Simulation summary

* BaYS2F (P4/mmm), holes: HSE06 with spin–orbit coupling maximum S²σ/τ at 300 K 5.7 ×10¹⁰ W/(m K² s), maximum S²σ/τ at 600 K 23 ×10¹⁰ W/(m K² s), maximum S²σ/τ at 900 K 48 ×10¹⁰ W/(m K² s)
* HNaO8P2Zn2 (#2), hole carriers: r2SCAN with spin–orbit coupling (remark: The holes are so heavy that they may hop rather than move in bands, which the calculation assumes) maximum S²σ/τ at 300 K 6.0 ×10¹⁰ W/(m K² s), maximum S²σ/τ at 600 K 6.6 ×10¹⁰ W/(m K² s), maximum S²σ/τ at 900 K 6.9 ×10¹⁰ W/(m K² s)
* LiBa2Si3 (lithium barium silicide) (#70), conduction-band electrons: r2SCAN with spin–orbit coupling (remark: The undoped crystal's own electrons and holes change the coefficient by 10 μV/K or more up to 10¹⁸ per cm³ at 300 K, up to 10²⁰ at 600 K and up to 10²⁰ at 900 K, and the second set's often at heavier doping and lower temperature too. Those values hang on the gap, and on giving electrons and holes the same relaxation time. r2SCAN usually makes a gap too narrow. HSE06 gives these bands a gap of 0.35 eV) maximum S²σ/τ at 300 K 13 ×10¹⁰ W/(m K² s), maximum S²σ/τ at 600 K 23 ×10¹⁰ W/(m K² s), maximum S²σ/τ at 900 K 27 ×10¹⁰ W/(m K² s)
* In2Te2S (I41md), holes: r2SCAN with spin–orbit coupling maximum S²σ/τ at 300 K 21 ×10¹⁰ W/(m K² s), maximum S²σ/τ at 600 K 51 ×10¹⁰ W/(m K² s), maximum S²σ/τ at 900 K 70 ×10¹⁰ W/(m K² s)
* HfTiS4 (C2/m), holes: r2SCAN with spin–orbit coupling (remark: The undoped crystal's own electrons and holes change the coefficient by 10 μV/K or more up to 10¹⁸ per cm³ at 600 K and up to 10¹⁹ at 900 K, and the second set's often at heavier doping and lower temperature too. Those values hang on the gap, and on giving electrons and holes the same relaxation time. r2SCAN usually makes a gap too narrow. HSE06 gives these bands a gap of 1.09 eV) maximum S²σ/τ at 300 K 15 ×10¹⁰ W/(m K² s), maximum S²σ/τ at 600 K 40 ×10¹⁰ W/(m K² s), maximum S²σ/τ at 900 K 69 ×10¹⁰ W/(m K² s)
* CsNaS (cesium sodium sulfide) (#129), hole carriers: HSE06 with spin–orbit coupling maximum S²σ/τ at 300 K 9.2 ×10¹⁰ W/(m K² s), maximum S²σ/τ at 600 K 26 ×10¹⁰ W/(m K² s), maximum S²σ/τ at 900 K 34 ×10¹⁰ W/(m K² s)
* barium titanate (#11), conduction-band electrons: HSE06 with spin–orbit coupling peak thermoelectric power factor per relaxation time at 300 K for a thermopower magnitude of 100 μV/K or more 3.4 ×10¹⁰ W/(m K² s)
* Ba2SrO3 (barium strontium oxide) (#70), hole carriers: r2SCAN with spin–orbit coupling maximum S²σ/τ at 300 K 42 ×10¹⁰ W/(m K² s), maximum S²σ/τ at 600 K 56 ×10¹⁰ W/(m K² s), maximum S²σ/τ at 900 K 62 ×10¹⁰ W/(m K² s)
* ordered AgGaTe1.5S0.5 (#5), hole carriers: HSE06 with spin–orbit coupling maximum S²σ/τ at 300 K 6.4 ×10¹⁰ W/(m K² s), maximum S²σ/τ at 600 K 21 ×10¹⁰ W/(m K² s), maximum S²σ/τ at 900 K 33 ×10¹⁰ W/(m K² s)
* Mg4Te3Se (P-4m2), electrons: HSE06 with spin–orbit coupling maximum S²σ/τ at 300 K 1.9 ×10¹⁰ W/(m K² s), maximum S²σ/τ at 600 K 5.9 ×10¹⁰ W/(m K² s), maximum S²σ/τ at 900 K 14 ×10¹⁰ W/(m K² s)
* BaAg2TiS4 (barium silver titanium sulfide) (#23), conduction-band electrons: r2SCAN with spin–orbit coupling (remark: The undoped crystal's own electrons and holes change the coefficient by 10 μV/K or more up to 10¹⁸ per cm³ at 600 K and up to 10¹⁹ at 900 K, and the second set's often at heavier doping and lower temperature too. Those values, of which some even have their sign reversed, hang on the gap, and on giving electrons and holes the same relaxation time. r2SCAN usually makes a gap too narrow. HSE06 gives these bands a gap of 1.25 eV) maximum S²σ/τ at 300 K 5.3 ×10¹⁰ W/(m K² s), maximum S²σ/τ at 600 K 15 ×10¹⁰ W/(m K² s), maximum S²σ/τ at 900 K 23 ×10¹⁰ W/(m K² s)
* BaCu2Se2 (barium copper selenide) (#139), conduction-band electrons: r2SCAN with spin–orbit coupling (remark: The undoped crystal's own electrons and holes change the coefficient by 10 μV/K or more up to 10¹⁸ per cm³ at 600 K and up to 10¹⁹ at 900 K, and the second set's often at heavier doping and lower temperature too. Those values hang on the gap, and on giving electrons and holes the same relaxation time. r2SCAN usually makes a gap too narrow. HSE06 gives these bands a gap of 1.16 eV) maximum S²σ/τ at 300 K 6.0 ×10¹⁰ W/(m K² s), maximum S²σ/τ at 600 K 14 ×10¹⁰ W/(m K² s), maximum S²σ/τ at 900 K 23 ×10¹⁰ W/(m K² s)